DFT results

With r2SCAN+rVV10//rev-vdW-DF2, we obtain for SiH3CH3 adsorbed at 2.4 (CH3)3CN nm⁻² precoverage on the Si-terminated tetragonal MoSi2(112) surface (1.65 nm² cell) (remark: the same calculation in rev-vdW-DF2 missed its lab check on clean surfaces) a chemisorption or physisorption energy (negative if bound) of -0.29 eV. Calculations on an O atom (bonded to 2 In and 2 Zn; 2.28 Å from the defect) at an O vacancy holding two H (charge 0; as two H on metals; the missing O was bonded to 1 In, 1 Ga and 2 Zn; nearest metals Ga at 1.8 Å, Zn at 2.1 Å, In at 2.4 Å, Zn at 2.6 Å and Ga at 3.3 Å) in amorphous InGaZnO_x (In/Ga/Zn molar ratio 1/1/4) with LAK on r2SCAN geometries (remark: such values missed their lab check; a learned potential made the glass) yield a ¹⁷O quadrupolar coupling constant C_Q of 2.35 MHz. Calculations on a single Na adatom on clean InAs(110) with transition-state theory on PBEsol with r2SCAN+rVV10's prefactor (remark: the same calculation in r2SCAN+rVV10 missed its lab check on barriers) yield an adatom hop rate per path along the second-easiest diffusion direction at 25 °C of 410 s⁻¹, an adatom hop rate per path along the second-easiest diffusion direction at 100 °C of 40000 s⁻¹, an adatom hop rate per path along the second-easiest diffusion direction at 250 °C of 7.2e+06 s⁻¹ and an adatom hop rate per path along the second-easiest diffusion direction at 400 °C of 1.3e+08 s⁻¹. With r2SCAN with semicore states, we obtain for a Zn atom (bonded to 4 O at 1.94 to 1.99 Å) in amorphous indium-zinc oxide (1:3 In:Zn) (defect-free, quenched sample 6) (remark: such values missed their lab check; a learned potential made the glass) a C_Q(⁶⁷Zn) of -10.7 MHz. Calculations on a Si dangling bond (backed by two Si and one O) with added O near the interface of HfSiO4 on Si(001) (0.6 Å into the Si from interface 2, the lower (001) face of Si against HfSiO4) with DFT (r2SCAN) (remark: one site in one model; the site was built around H, so may be tight; a lower structure may be missing; the passivant also bonds to other atoms; includes a wider rearrangement of the stack; not checked against measurements) yield an O binding energy with respect to the isolated atom, Fermi energy at the valence-band edge of Si (positive if binding is favourable) of 7.41 eV, a binding energy Eb with respect to a free O atom (EF at Si mid-gap, Eb > 0 if bound) of 7.88 eV and a binding energy relative to an isolated O atom with the Fermi level at the Si conduction band minimum (positive = bound) of 8.26 eV. With HSE06-D3(BJ)//r2SCAN+rVV10, we obtain for the etch step (*O)SiF3 + HF(g) + H2O(g) → *OH + H2O(g) + SiF4(g) (HF breaking the last Si-O back bond, with H2O as the proton's relay) on hydroxylated (101) face of α-cristobalite (SiO2) bearing 4.9 Q³ silanols per nm² (1.63 nm² cell) a calculated energy gap Eg of the thin slab with its surface states prior to the reaction of 7.75 eV, a slab HOMO energy vs. vacuum before the reaction step of -9.21 eV, a vacuum-aligned LUMO level of the starting slab of -1.46 eV, a calculated gap between the highest occupied and lowest unoccupied levels of the thin slab, surface states included, after the step and loss of any gaseous product of 7.63 eV, a highest occupied orbital energy ε_HOMO of the slab relative to E_vac (post-step, any volatile product removed) of -9.02 eV and an E_LUMO − E_vac of the slab (after the step, any gaseous product desorbed) of -1.39 eV. Calculations on interstitial Mo in wurtzite GaN in P63mc (charge +1, spin 1/2, about C3v symmetry, nucleus: Ga with 4 N at 1.93 to 1.95 Å, 3.78 Å from the atom with the most spin, mean of 3 alike) with PBEsol on HSE06 geometries (remark: the isotropic part lacks core polarization) yield an isotropic hf interaction constant a of ⁶⁹Ga of 31.9 MHz and a b(⁶⁹Ga) (axial hf term, A∥ = a + 2b) of 2.08 MHz. With r2SCAN+rVV10, we obtain for Nb adatom on suspended single-layer 1H-MoS2 with a single Re_Mo substitution (remark: not checked against measurements; assumes that the spin changes freely) an activation energy for penetration of the sheet from the site where it lands of 1.31 eV. With PBE0-D3(BJ)//ωB97X-D3(BJ), we obtain for the gas-phase oxidative addition of HBr to Co(CO)2(NO) to form CoHBr(CO)2(NO) (remark: the same calculation in ωB97M-V missed its lab check on transition metals' reaction enthalpies; spin-contaminated; the path may end in a higher isomer of the product) a ΔrH(298 K) of -38.0 kJ/mol. With DFT (r2SCAN), we obtain for an O atom (bonded to 1 In, 1 Ga and 1 Zn; 3.58 Å from the defect) at an O vacancy (charge +2; the missing O was bonded to 2 In and 2 Zn; nearest metals Zn at 2.4 Å, In at 2.6 Å, Zn at 2.6 Å, In at 2.7 Å and In at 3.3 Å) in amorphous In-Ga-Zn oxide (In:Ga:Zn = 5:1:3) (remark: not checked against measurements; a learned potential made the glass; includes a lasting rearrangement of the glass; without the cell's charged background, about 0.2 eV higher per unit of positive charge; with the core hole its sign may differ) a ΔEB(O 1s, initial state) with respect to the pristine-film O average of 0.49 eV and an initial-state chemical shift of the O 1s XPS binding energy from the same atom's defect-free value of 0.01 eV. Calculations on the complex formed by a Li interstitial defect and a substitutional Al impurity (Li_i–Al_Ge) in Ge (at the measured lattice, charge 0, C3v symmetry, local vibrational mode: the 2nd highest of 4, 2-fold degenerate) with DFT (r2SCAN) yield a harmonic frequency shift on replacing the defect's ⁷Li with ⁶Li of 22.7 cm-1. With PBEsol on HSE06 geometries, we obtain for an Ir interstitial defect (Ir_i) in β-Si3N4 in P63/m (charge 0, spin 1/2, about C1 symmetry, nucleus: Si with 4 N at 1.72 to 1.74 Å, 3.54 Å from the atom with the most spin) (remark: the isotropic part lacks core polarization) an isotropic hyperfine constant a(²⁹Si) of 0.97 MHz and a ²⁹Si anisotropic hyperfine parameter b (with A∥ = a + 2b) of -1.26 MHz. Calculations on Mg_4 cluster on the clean MgO(100) surface (lowest form found, unreacted with the surface) with HSE06+D3(BJ)//r2SCAN+rVV10 (remark: the same calculation in r2SCAN+rVV10 missed its lab check; a larger cell may hold a lower, longer shape) yield an energy gain per atom on clustering of isolated adatoms (positive if clustering is favorable) of 0.22 eV, an Eb = (E_slab + n E_atom − E_cluster/slab)/n of 0.84 eV and an E_frag (2 + 2 atoms, fragments adsorbed) of 0.78 eV. With hybrid DFT (HSE06), we obtain for Re on Sn's site in rutile SnO2 in P42/mnm (in its lowest form at each charge) (remark: the supercell may bias an open shell's anisotropy; not checked against measurements) a sensitivity of the defect formation energy to biaxial tensile strain in the (001) plane, charge state +2, electron chemical potential at the VBM of 107 meV/% and a strain sensitivity of the charged-state formation energy at the VBM, q = +2, uniaxial tensile stress along [100], signed per unit tensile strain of 22 meV/%. With LAK ΔSCF on r2SCAN geometries, we obtain for an O atom (of a hydroxyl; neighbours Ga at 1.93 Å (which has 5 O), In at 2.34 Å (6 O), In at 2.40 Å (5 O); H at 0.984 Å; 0.98 Å from the defect) at interstitial H (charge -1; as a hydroxyl; nearest metals Ga at 2.4 Å, In at 2.5 Å, In at 2.7 Å, In at 2.9 Å and In at 3.0 Å) in amorphous In-Ga oxide (In:Ga = 2:1) (remark: a learned potential made the glass; the structure isn't a minimum in HSE06; it may ionize in a larger cell; metals trap two of the electrons, and in HSE06 such forms are almost never as stable as charge +1; without the cell's charged background, about 0.2 eV higher per unit of positive charge) a XPS chemical shift ΔEb of the O 1s level relative to its mean in the defect-free film of 1.84 eV. With LAK on r2SCAN geometries, we obtain for an O atom (bonded to 2 In and 2 Zn at 2.02 to 2.10 Å) in amorphous InGaZnO_x (In/Ga/Zn molar ratio 3/1/1) (defect-free, quenched sample 5) (remark: such values missed their lab check; a learned potential made the glass) a ¹⁷O quadrupolar coupling constant C_Q of 2.07 MHz.